DFT results

oxygen vacancy near the Al₂O₃/GaN(0001) interface (depth 1.1 Å in a-Al₂O₃ from interface 2 with the N face (000-1) of GaN, site with 3 Al neighbours) was studied in r2SCAN meta-GGA (remark: one site in one model; the glass itself may hold the carrier; the defect moves or rebonds away from this site; the same calculation in HSE06 missed its lab check), where its +1/0 CTL relative to the GaN VBM equals 0.77 eV.
V_N near the Si₃N₄/GaN interface on the polar faces of GaN (6.0 Å into GaN from interface 2, N-face GaN (000-1) / Si₃N₄, 4-fold Ga coordination) was studied in TASK (remark: one site in one model; one charge is only metastable; the same calculation in HSE06 missed its lab check), where its +3/+2 CTL relative to the GaN VBM equals -0.14 eV, its +3/+1 CTL relative to the GaN VBM equals -0.20 eV and its +2/+1 CTL relative to the GaN VBM equals -0.25 eV.